1. CaPd2Sn, (100)-oriented film, approximately 8 Å thick, indexed in the ordered unit cell, with Al on the outermost Sn sites: DFT (r2SCAN) work function Φ 2.79 eV
2. tetragonal MgZn2Al2(100) slab in I4/mmm, No. 139, 7.7 Å slab: DFT (LDA) (remark: doubtful) work function Φ 4.16 eV
3. orthorhombic lithium tantalate(010) slab in Cmcm, No. 63, 7.5 Å slab: SCAN work function Φ 5.56 eV
4. orthorhombic Ta3WMo8(001) slab in Immm, No. 71, 14.3 Å slab: DFT-PBEsol work function Φ 4.14 eV
5. Ba2Zn, (110)-oriented film, thickness ≈ 12 Å, Ca substituted for the outermost Ba: HSE12 work function Φ 2.95 eV
6. rhombohedral nickel subsulfide(0001) slab, 7.0 Å slab: r²SCAN+rVV10 work function Φ 5.42 eV
7. rhombohedral CoAuSn6(11-20) slab in R-3, No. 148, 12.6 Å slab: hybrid DFT (HSE06) work function Φ 4.17 eV
8. triclinic LaNiCu2(001) slab in P-1, No. 2, 18.0 Å slab: SG4 work function Φ 3.75 eV
9. hexagonal Sc3ZnGa3Ge2(10-10) slab in P-62m, No. 189, 17.6 Å slab: DFT (r2SCAN) work function Φ 3.44 eV
10. cubic Pd2AgSn(110) slab in Fm-3m, No. 225, 6.8 Å slab: r²SCAN+SOC work function Φ 4.61 eV
11. SrTaIr2Al in I-4m2, (100) surface, 8.4 Å film: mTASK work function Φ 3.04 eV
12. HfAuAg, (110)-oriented film, thickness ≈ 8 Å, Hg substituted for the outermost Ag: DFT (r2SCAN) work function Φ 4.44 eV
13. CoSe2, (100) film, about 9 Å thick, with Te for the outermost Se: rMS-RPBEl work function Φ 4.55 eV
14. trigonal SrPt2CuSi2(10-10) slab in P-3m1, No. 164, 10.8 Å slab: DFT-PBEsol work function Φ 4.58 eV
15. perovskite GdTiO3(001) slab, 10.7 Å slab: DFT-PBEsol work function Φ 2.96 eV
16. hexagonal Mg4IrPtSi2(11-20) slab in P-6m2, No. 187, 8.4 Å slab: DFT (LDA) work function Φ 4.06 eV